PBE0-D3(BJ)/SMD//B3LYP-D4 run on the aqueous cleavage of the B-N bond of B(NH2)(OH)-NHB(NH2)2 (a cluster model of boron nitride) by HF with H3O⁺, 3 further explicit waters, etchant at 1 mol/L, its parts already together, associative path (remark: this method missed its lab check; the change with temperature is unreliable; probably overstates the barrier, as another protonated group would leave first; rough, as its top isn't a saddle) finished: base-10 logarithm of the per-bond Eyring rate in s⁻¹ at 80 °C and a pre-associated etchant concentration of 1 mol L⁻¹ = 3.8
PBE0-D3(BJ)/SMD//B3LYP-D4 run on aqueous-phase hydrolysis of the W-O linkage by H3O⁺ in the WO2(OH)-OWO2OH cluster representing WO3, hydrolytic pathway, 1 M etchant, 2 added explicit waters (remark: this method missed its lab check; the change with temperature is unreliable; rough, as its top isn't a saddle; the metal has fewer neighbors than in many solids, so may react far more easily than its film; the metal may hold too few waters; ωB97M-V's barriers on metals are below measured ones; forms with a further bridge, which can be much lower, were left out) finished: log10 of the pseudo-first-order Eyring rate constant per bond in s⁻¹ at 80 °C and 1 mol/L etchant = 6.7, log10 of the pseudo-first-order Eyring rate constant per bond in s⁻¹ at 160 °C and 1 mol/L etchant = 6.1
r²SCAN-D4/SMD//B3LYP-D4 run on the aqueous cleavage of the Si-H bond of SiH3-H by acid hydrolysis with H3O⁺, 3 further explicit waters, etchant at 1 mol/L, direct path with no adduct (remark: this method missed its lab check; the change with temperature is unreliable; probably too high, as the hydronium must stay beside the bond) finished: log10 of the pseudo-first-order Eyring rate constant per bond in s⁻¹ at 80 °C and 1 mol/L etchant = -5.8, log10 of the pseudo-first-order Eyring rate constant per bond in s⁻¹ at 160 °C and 1 mol/L etchant = -3.8
PBE0-D3(BJ)/SMD//B3LYP-D4 run on aqueous cleavage of the Si-O bond of SiF-O at a corner of the cube Si8O12, whose other corners bear H (a cluster model of SiO2) by HF2⁻, 3 additional explicit water molecules, 1 M etchant, associative mechanism (remark: this method missed its lab check; the change with temperature is unreliable) finished: log10 of the pseudo-first-order Eyring rate constant per bond in s⁻¹ at 80 °C and 1 mol/L etchant = 2.4
r²SCAN-D4/SMD//B3LYP-D4 run on the aqueous oxidation of the Ga-P bond of Ga(OH)2(H2O)-PH2 (a cluster model of GaP) by H2O2, 6 further explicit waters, etchant at 1 mol/L, multistep oxidation (remark: this method missed its lab check; the change with temperature is unreliable; the metal has fewer neighbors than in many solids, so may react far more easily than its film; the metal may hold too few waters; ωB97M-V's barriers on metals are below measured ones) finished: log10 of the pseudo-first-order Eyring rate constant per bond in s⁻¹ at 80 °C and 1 mol/L etchant = 4.3
PBE0-D3(BJ)/SMD//B3LYP-D4 run on hydrolysis of the Ge–Si bond in the SiGe cluster model GeH2(SiH3)-SiH3 by H2O in aqueous solution, extra explicit H2O: 2, medium: pure water, mechanism: direct with no adduct (remark: this method missed its lab check; the change with temperature is unreliable; ωB97M-V's barriers for Ge and SiGe are far above those from measured etch rates) finished: log10 of the Eyring rate constant per bond (s⁻¹) in pure water at 80 °C = -18.2, log10 of the Eyring rate constant per bond (s⁻¹) in pure water at 160 °C = -13.9
r²SCAN-D4/SMD//B3LYP-D4 run on breaking of the Sn-O bond in a cluster model of SnO2, Sn(OH)3-OSn(OH)3, on reaction with H3PO4 in the aqueous phase, 6 additional explicit waters, etchant concentration 1 mol/L, via initial coordination of the entering group to the metal (remark: this method missed its lab check; the change with temperature is unreliable; the metal has fewer neighbors than in many solids, so may react far more easily than its film; the metal may hold too few waters; ωB97M-V's barriers on metals are below measured ones; forms with a further bridge, which can be much lower, were left out) finished: log10 of the pseudo-first-order Eyring rate constant per bond in s⁻¹ at 80 °C and 1 mol/L etchant = 3.8, log10 of the pseudo-first-order Eyring rate constant per bond in s⁻¹ at 160 °C and 1 mol/L etchant = 5.6
ωB97M-V/C-PCM//B3LYP-D4 run on aqueous-phase oxidation of SiH2(OH)-GeH3 (a cluster representing SiGe) at the Si-Ge bond by the ClO⁻ ion, 3 additional explicit water molecules, 1 M etchant, single-step oxidation (remark: this method missed its lab check; the change with temperature is unreliable; only the oxidant's O transfer was searched, and its Cl transfer may be much faster; ωB97M-V's barriers for Ge and SiGe are far above those from measured etch rates) finished: log10 of the pseudo-first-order Eyring rate constant per bond in s⁻¹ at 80 °C and 1 mol/L etchant = 6.5
ωB97M-V/SMD//B3LYP-D4 run on F⁻-induced Ge–Sn bond scission in the GeSn model cluster GeH2(OH)-SnH3 in water, 3 more waters included explicitly, 1 mol dm⁻³ etchant, proceeds directly with no adduct (remark: this method missed its lab check) finished: log10 of the pseudo-first-order Eyring rate constant per bond in s⁻¹ at 25 °C and 1 mol/L etchant = -8.7, log k2 (Eyring, per bond, k2 in M⁻¹ s⁻¹, 25 °C, infinite dilution) = -8.7
ωB97M-V/C-PCM//B3LYP-D4 run on the aqueous oxidation of the Ge-Ge bond of Ge(GeH3)3-GeH3 (a cluster model of germanium) by H2O2 with HF, 3 further explicit waters, etchant at 1 mol/L, its parts already together, one-step oxidation (remark: this method missed its lab check; the change with temperature is unreliable; B3LYP-D4 and ωB97M-V disagree, so the saddle may be misplaced; probably too high, as this functional overestimates saddles with a long O-O bond; ωB97M-V's barriers for Ge and SiGe are far above those from measured etch rates) finished: base-10 logarithm of the per-bond Eyring rate in s⁻¹ at 80 °C and a pre-associated etchant concentration of 1 mol L⁻¹ = -14.4
PBE0-D3(BJ)/SMD//B3LYP-D4 run on Si–O bond cleavage in SiF3-OSiH3 (a cluster model of SiO2) by aqueous NH2OH attacking through its O atom, 3 additional explicit water molecules, 1 M etchant, associative mechanism (remark: this method missed its lab check; the change with temperature is unreliable) finished: log10 of the pseudo-first-order Eyring rate constant per bond in s⁻¹ at 80 °C and 1 mol/L etchant = 6.8
ωB97M-V/C-PCM//B3LYP-D4 run on aqueous etch step in which OH⁻ breaks the Si-O bond of the Sn-silicate cluster SiF3-OSn(OH)3, 3 additional explicit water molecules, 1 M etchant, associative mechanism (remark: this method missed its lab check; the change with temperature is unreliable; the metal has fewer neighbors than in many solids, so may react far more easily than its film; the metal may hold too few waters; forms with a further bridge, which can be much lower, were left out) finished: log10 of the pseudo-first-order Eyring rate constant per bond in s⁻¹ at 80 °C and 1 mol/L etchant = 6.7